Task: estimate the SevenNet-l3i5 (machine-learned potential) result for orthorhombic Li$_2$SiSe$_3$ [Imm2].
Answer: min. optical phonon freq. at Γ (imag. as negative) 53.20 cm⁻¹

Task: estimate the HSE06 hybrid DFT result for tetragonal AgCoP [P4/nmm].
Answer: min. optical phonon freq. at Γ (imag. as negative) 70.17 cm⁻¹

Q: What does HSE06 hybrid DFT give for rhombohedral In$_2$Al$_2$P$_3$As [R3m] (+3% biaxial strain parallel to (0001))?
A: The min. optical phonon freq. at Γ (imag. as negative) is 45.60 cm⁻¹.

Q: What does HSE06 hybrid DFT give for CaF2-type PtAl$_2$ (-3.6% strain along the [001] axis, no transverse cell relaxation)?
A: The min. optical phonon freq. at Γ (imag. as negative) is 253.0 cm⁻¹.